Nd2NiAs2 (P63/mmc) | DFT (PBE) | ΔE_f: -1.22 eV atom⁻¹
NiCo2Te4 (Fd-3m) | WC (remark: doubtful: it includes the strain energy of another functional's geometry) | ΔE_f: -0.23 eV atom⁻¹
MnCu2Hf2F14 (P1) | PBE+U | ΔE_f: -3.23 eV atom⁻¹
spinel manganese ferrite (Fd-3m) | PBE+U | ΔE_f: -1.84 eV atom⁻¹ [experiment: formation enthalpy -1229 kJ/mol (298 K)]
Cd2Zn3Se2Te3 (R3m) | PET-OMAD-S (machine-learned potential) | ΔE_f: -0.45 eV atom⁻¹
NiIn2 (Fm-3m) | r2SCAN meta-GGA | ΔE_f: -0.19 eV atom⁻¹
CuCo (R-3m) | MACE-MPA-0 (machine-learned potential) | ΔE_f: 0.13 eV atom⁻¹
LiAuSb (P-43m) | r2SCAN meta-GGA | ΔE_f: -0.27 eV atom⁻¹